Formula; Symmetry; Theory; Remark; Mixing energy relative to Ag2ZnGeSe4 and Au2ZnGeSe4 in the I-4 structure [meV/atom]
tetragonal AgAuZnGeSe4; #82; PBEsol; doubtful: the cell and its end members may not have kept one structure; 0.351